Computed values

Crystal  Case  Theory  Remark  ⁷¹Ga C_Q [MHz]
InGaZnO₄ in the amorphous phase  Ga atom (bonded to 4 O; to 5 O without the defect; 2.45 Å from the defect) at an O vacancy holding one H (charge +1; as H on metal; the missing O was bonded to 2 Ga and 1 Zn; nearest metals Zn at 2.2 Å, Ga at 2.2 Å, Ga at 2.4 Å, Zn at 2.8 Å and Ga at 3.2 Å)  HSE06 on r2SCAN geometries  such values missed their lab check; a learned potential made the glass  9.3